Crystal, Symmetry, System, Functional, Remark, Result
AgAu4In5, Pm, -, GGA-PBEsol, -, density of states within about 0.4 eV of the Fermi level 0.330 states/eV per atom
In7Bi, P-6m2, "neutral In vacancy (site 3 of 3), 24-atom cell", GGA-PBEsol, -, density of states within about 0.4 eV of the Fermi level 0.532 states/eV per atom
ZnSiCS, "R3m, rhombohedral", "As_C, 1 in 7", PBE+D3(BJ), -, density of states within about 0.4 eV of the Fermi level 0.242 states/eV per atom
Pt₂SSe₃, "P3m1, trigonal", "P_S, 1 in 4", PBE+D3(BJ), -, density of states within about 0.4 eV of the Fermi level 0.226 states/eV per atom
SrAl₄, "I4/mmm, tetragonal", "neutral Vac_Al (4-fold site), 45-atom cell", r2SCAN meta-GGA, -, density of states within about 0.4 eV of the Fermi level 0.282 states/eV per atom
PbSiGe2, Pmm2, -, GGA-PBE, -, density of states within about 0.4 eV of the Fermi level 0.101 states/eV per atom
CaRhO3, Cmcm, "N substituting for O (4-fold site), 8.33% N", r2SCAN meta-GGA, -, density of states within about 0.4 eV of the Fermi level 0.354 states/eV per atom; spin polarisation near the Fermi level -31.60 %; net spin moment of the cell 1.454 μB; largest spin moment on one atom 0.439 μB
TaNbCN, "P3m1, trigonal", -, GGA-PBEsol, -, density of states within about 0.4 eV of the Fermi level 0.379 states/eV per atom
Ta₂AsP, "P6̄m2, hexagonal", "neutral Vac_Ta, 36-atom cell", r²SCAN+SOC, -, density of states within about 0.4 eV of the Fermi level 0.322 states/eV per atom
AlCu, "R3̄m, rhombohedral", "Ga_Al, 1 in 16", PBE+D3, -, density of states within about 0.4 eV of the Fermi level 0.314 states/eV per atom
CGe₄Si₇, "Cm, monoclinic", "neutral Geᵢ, 36-atom cell", GFN1-xTB (tight binding), -, density of states within about 0.4 eV of the Fermi level 0.124 states/eV per atom
IrRhAs₂I₂, -, sheet, DFT-LDA, -, density of states within about 0.4 eV of the Fermi level 0.584 states/eV per atom
Ga₄AsBi₃, "Amm2, orthorhombic", "Se_As, 1 in 4", PBE+D4, -, density of states within about 0.4 eV of the Fermi level 0.171 states/eV per atom
Ti₄CN₃, "Pmmm, orthorhombic", -, DFT-LDA, -, density of states within about 0.4 eV of the Fermi level 0.356 states/eV per atom
TiSn₃S₄Te₃Se, "Cm, monoclinic", -, GGA-PBEsol, -, density of states within about 0.4 eV of the Fermi level 0.326 states/eV per atom; energy of mixing from TiSn3S4Te4 and TiSn3S4Se4 in the R3m structure -11.48 meV/atom
PdTa₂S₃Se₃, -, sheet, GGA-PBE, -, density of states within about 0.4 eV of the Fermi level 0.176 states/eV per atom
ZrMoS₄, "P6̄m2, hexagonal", "neutral S_Mo, 54-atom cell", PBE+D3(BJ), -, density of states within about 0.4 eV of the Fermi level 0.301 states/eV per atom
La₃In₄Cl, "I4/mcm, tetragonal", -, GGA-PBEsol, -, density of states within about 0.4 eV of the Fermi level 0.447 states/eV per atom
Si₂CGe, "Cm, monoclinic", -, optB88-vdW, -, density of states within about 0.4 eV of the Fermi level 0.120 states/eV per atom
Pd2GeSi, Pmc21, -, GGA-PBE, -, density of states within about 0.4 eV of the Fermi level 0.289 states/eV per atom
ZrSnSe₄, "P2/m, monoclinic", "P_Se (next to 2 Sn and 1 Zr), 1 in 16", r2SCAN meta-GGA, -, density of states within about 0.4 eV of the Fermi level 0.226 states/eV per atom
PdNiZn₂, "Pmmm, orthorhombic", -, GGA-PBE, -, density of states within about 0.4 eV of the Fermi level 0.327 states/eV per atom
GeSSe, "P3m1, trigonal", "P_S (site 1 of 2), 25% P", r2SCAN meta-GGA, -, density of states within about 0.4 eV of the Fermi level 0.236 states/eV per atom
Nb₄TaVC₂N₄, "Cm, monoclinic", -, GGA-PBEsol, -, density of states within about 0.4 eV of the Fermi level 0.468 states/eV per atom; energy of mixing from Nb2VCN2 and Nb2TaCN2 in the Amm2 structure 1.904 meV/atom
TiNiSi₂, "Pmmm, orthorhombic", "Ta_Ti, under +1.5% of biaxial strain in the (010) plane ({110} on the underlying tetragonal axes), 25% Ta", TPSS, -, density of states within about 0.4 eV of the Fermi level 0.492 states/eV per atom
ZrTi₃Mo₄Si₈, "C2, monoclinic", "neutral Zr_Ti (site 1 of 2), 32-atom cell", r2SCAN meta-GGA, -, density of states within about 0.4 eV of the Fermi level 0.551 states/eV per atom
Ga₄Sb₃As, "P4̄3m, cubic", -, GGA-PBE, -, density of states within about 0.4 eV of the Fermi level 0.045 states/eV per atom; shear modulus (Hill average) 30.98 GPa; Young's modulus (Hill average) 76.55 GPa; energy of mixing from GaSb and GaAs in the F-43m structure 21.00 meV/atom; Poisson's ratio (Hill average) 0.235; Vickers hardness (empirical estimate) 4.678 GPa
LuNi₂B₂C, "I4/mmm, tetragonal", "Cu_Ni, 25% Cu", r2SCAN meta-GGA, "doubtful: the average over energy may be far from the value at the Fermi level itself, and can even change the other way", density of states within about 0.4 eV of the Fermi level 0.431 states/eV per atom
WMoC, "P3m1, trigonal", "neutral Wᵢ, 27-atom cell", GGA-PBE, -, density of states within about 0.4 eV of the Fermi level 0.487 states/eV per atom
B2 CoAl, -, -, DFT-LDA, -, density of states within about 0.4 eV of the Fermi level 0.448 states/eV per atom
monoclinic Nb₆C₅, "C2/m, monoclinic", "O_C (site 3 of 3), 20% O", r2SCAN meta-GGA, -, density of states within about 0.4 eV of the Fermi level 0.424 states/eV per atom
millerite (NiS), "R3m, rhombohedral", "neutral Niᵢ, 30-atom cell", r2SCAN meta-GGA, -, density of states within about 0.4 eV of the Fermi level 0.485 states/eV per atom